Calculated properties

Crystal  System  Method  Remark  Result
amorphous HfO2  Cr on Hf's site, mean over sites  hybrid DFT (HSE06)  this method missed its lab check; a learned potential made the glass; often inside a band  vertical level position in the gap measured from EV, charge change 0 to +1 0.15 eV; energy separation from the vertical 0 → +1 level up to the conduction band edge 5.46 eV
a-Te52Ge25Si13Se10  -  r2SCAN with HSE06's shift  a learned potential made the glass  RI at 1550 nm 3.603
a-Al2O3-Nb2O5 (molar ratio 73:27)  -  r2SCAN+rVV10  a learned potential made the glass  mass density 3.79 g/cm³
a-HfO2-SiO2-La2O3 (molar ratio 63.7:26.4:9.9)  -  r2SCAN+rVV10  a learned potential made the glass  optical relative permittivity ε_opt 3.78; static dielectric constant ε0 16.8
Pd81Si14Cu5 metallic glass  -  DFT (r2SCAN)  a learned potential made the glass; this method failed its lab check  κ_tot at 600 K 17.5 W/(m·K)
a-Si0.9Zr0.1O0.49N  -  r2SCAN+rVV10  a learned potential made the glass  mass density 3.152 g/cm³; tensile modulus 181.453 GPa; average number of nearest neighbors per cation 4.174; avg. bond length 1.772 Å; formation energy -1.675 eV per atom
a-Si0.66Y0.28Mg0.06O0.86N0.62  -  DFT (r2SCAN)  a learned potential made the glass  static dielectric constant ε0 11.098
a-N40O20Si40  Tl_Si  hybrid DFT (HSE06)  this method missed its lab check in oxides; a learned potential made the glass; only 2 of 6 sites gave a value  standard deviation over sites of the vertical charge transition level above the VBM, charge -1 to 0 0.10 eV
a-Hf0.58Zr0.42O2  -  r2SCAN+rVV10  a learned potential made the glass  Cahill-Pohl minimum thermal conductivity at 300 K 0.96 W/(m·K); high-T Cahill-Watson-Pohl minimum thermal conductivity 1.1 W/(m·K); speed of sound (longitudinal) 5.08 km/s; transverse speed of sound 2.66 km/s
a-HfO2-Ta2O5-Al2O3 (molar ratio 87:9.6:3.4)  -  r2SCAN+rVV10  a learned potential made the glass; this method failed its lab check; its conductivities tend to be low  Allen–Feldman (AF) thermal conductivity at T = 300 K 0.825 W/(m·K); thermal diffusivity κ/(ρc) at 300 K 0.327 mm²/s
non-crystalline O-In-Ga-Zn (14.3 at.% In, 14.3 at.% Ga and 14.3 at.% Zn, balance O)  substitutional nickel impurity at the zinc site, mean over sites  hybrid DFT (HSE06)  this method missed its lab check; a learned potential made the glass; only 3 of 6 sites gave a value  vertical level position in the gap measured from EV, charge change +2 to +1 1.36 eV; energy separation from the vertical +2 → +1 level up to the conduction band edge 1.34 eV
a-Hf0.51Al0.49O1.46N0.2  -  r2SCAN+rVV10  a learned potential made the glass  Cahill-Pohl minimum thermal conductivity at 300 K 1.1 W/(m·K); high-T Cahill-Watson-Pohl minimum thermal conductivity 1.3 W/(m·K); speed of sound (longitudinal) 5.54 km/s; transverse speed of sound 2.93 km/s